{"formula": "amorphous Si3N4 with 4.3 NH2 and 4.3 NH per nm²", "case": "reaction N-H* + Ru(EtCp)2 → N-Ru(EtCp)* + EtCpH (Ru(EtCp)2 = bis(ethylcyclopentadienyl)ruthenium) at a full inhibitor layer of octylphosphonic acid (bound by OctPO3H2 + NH2* → PC8H18O3* + NH3; 4.3 per nm²), less one molecule per cell,, 1.16 nm² cell", "xc": "optB88-vdW//r²SCAN+rVV10", "remark": "not checked against measurements; from a constrained structure, not a true saddle; its edge-sharing tetrahedra may be unusually reactive; one patch of a glass that a learned potential made; the reference layer relaxed to a lower form; the slab has a lower form", "transition-state energy (relative to the separated reactants) [eV]": 6.04, "activation barrier (from the adsorbed state) [eV]": 6.89, "shift of the transition-state energy by the inhibitor (inhibited less uninhibited surface, each at its best site) [eV]": 4.74}
{"formula": "OH-terminated amorphous HfO2 (6.7 OH nm⁻²)", "case": "reaction O-H* + SiMe2(nOct)(NMe2) → O-SiMe2(nOct)* + HNMe2 (SiMe2(nOct)(NMe2) = (dimethylamino)dimethyl(octyl)silane), 2.39 nm² supercell", "xc": "HSE06-D3(BJ)//r²SCAN+rVV10", "remark": "r2SCAN+rVV10 missed its lab check on barriers; a lower path may exist; one patch of a glass that a learned potential made", "transition-state energy (relative to the separated reactants) [eV]": -0.42}
{"formula": "TiN (100), bare", "case": "reaction [C4H7O2]* + Mo(CO)6 → [C4H7O2]Mo(CO)5* + CO at a full inhibitor layer of butanoic acid (bound by nPrCOOH → C4H7O2* + ½ H2; 5.6 per nm²), 1.78 nm² supercell", "xc": "optB88-vdW//r²SCAN+rVV10", "remark": "not checked against measurements; from a constrained structure, not a true saddle", "transition-state energy (relative to the separated reactants) [eV]": 5.71, "activation barrier (from the adsorbed state) [eV]": 6.32}
{"formula": "bare Ru(0001) surface", "case": "reaction Hf(NMe2)4 → Hf(NMe2)3* + NMe2* (Hf(NMe2)4 = tetrakis(dimethylamido)hafnium) at a full inhibitor layer of octylphosphonic acid (bound by OctPO3H2 → PC8H18O3* + ½ H2; 5.7 per nm²), 1.57 nm² supercell", "xc": "r²SCAN+rVV10", "remark": "not checked against measurements; a structure isn't fully relaxed; a surface atom is drawn up, over an unknown barrier; from a constrained structure, not a true saddle", "transition-state energy (relative to the separated reactants) [eV]": 6.79, "activation barrier (from the adsorbed state) [eV]": 7.36, "shift of the transition-state energy by the inhibitor (inhibited less uninhibited surface, each at its best site) [eV]": 9.99}
{"formula": "bare W(110)", "case": "reaction HfCp(NMe2)3 → Hf(C5H5)(NMe2)2* + NMe2* (HfCp(NMe2)3 = (cyclopentadienyl)tris(dimethylamido)hafnium) at a full inhibitor layer of (dimethylamino)dimethyl(octyl)silane (bound by SiMe2(nOct)(NMe2) → SiC11H26N* + CH3*; 1.3 per nm²), 1.48 nm² cell", "xc": "optB88-vdW//r²SCAN+rVV10", "remark": "not checked against measurements; an unconfirmed saddle; the inhibitors move aside, over an unknown barrier", "transition-state energy (relative to the separated reactants) [eV]": 0.69, "activation barrier (from the adsorbed state) [eV]": 1.90, "shift of the transition-state energy by the inhibitor (inhibited less uninhibited surface, each at its best site) [eV]": 2.93}
{"formula": "bare Cu(111) surface", "case": "reaction [C6H6N]* + CoCp(CO)2 → C5H5* + [C6H6N]Co(CO)2 (CoCp(CO)2 = dicarbonyl(cyclopentadienyl)cobalt) at a full inhibitor layer of aniline (bound by aniline → C6H6N* + ½ H2; 5.4 per nm²), 1.48 nm² supercell", "xc": "rev-vdW-DF2//r²SCAN+rVV10", "remark": "not checked against measurements; the top may be a constrained point on the way into the layer", "transition-state energy (relative to the separated reactants) [eV]": 6.76}
{"formula": "OH-terminated amorphous SiO2 (4.1 OH nm⁻²)", "case": "reaction RuCpEt(CO)2 → Ru(C5H5)Et(CO)* + CO (RuCpEt(CO)2 = dicarbonyl(cyclopentadienyl)(ethyl)ruthenium) at a full inhibitor layer of bis(dimethylamino)dimethylsilane (bound by SiMe2(NMe2)2 + H* → SiC4H12N* + C2H7N; 2.1 per nm²), 1.45 nm² supercell", "xc": "HSE06-D3(BJ)//r²SCAN+rVV10", "remark": "not checked against measurements; from a constrained structure, not a true saddle; one patch of a glass that a learned potential made; the slab has a lower form", "transition-state energy (relative to the separated reactants) [eV]": 2.09, "activation barrier (from the adsorbed state) [eV]": 2.89, "shift of the transition-state energy by the inhibitor (inhibited less uninhibited surface, each at its best site) [eV]": 0.79}
{"formula": "amorphous Al2O3 with 7.2 OH per nm²", "case": "reaction Ru(acac)3 → Ru(acac)2* + acac* (Ru(acac)3 = tris(acetylacetonato)ruthenium), 2.22 nm² cell", "xc": "HSE06-D3(BJ)//r²SCAN+rVV10", "remark": "r2SCAN+rVV10 missed its lab check on barriers; one patch of a glass that a learned potential made; the slab has a lower form", "transition-state energy (relative to the separated reactants) [eV]": 0.37, "largest barrier from a minimum on the path itself [eV]": 2.05}